Computed values

transition-state theory on RPBE with r2SCAN+rVV10's prefactor run on one Ni adatom at the triangular-microfaceted B step of the Ag(111) surface (remark: the same calculation in r2SCAN+rVV10 missed its lab check on barriers; the prefactor is assumed, and may be tenfold off; only a scale, as the barrier is under 3 kT) finished: single-path rate of adatom descent at the step via atomic exchange at 25 °C = 3.9e+11 s⁻¹, single-path rate of adatom descent at the step via atomic exchange at 100 °C = 5.5e+11 s⁻¹, single-path rate of adatom descent at the step via atomic exchange at 250 °C = 8.1e+11 s⁻¹, single-path rate of adatom descent at the step via atomic exchange at 400 °C = 1e+12 s⁻¹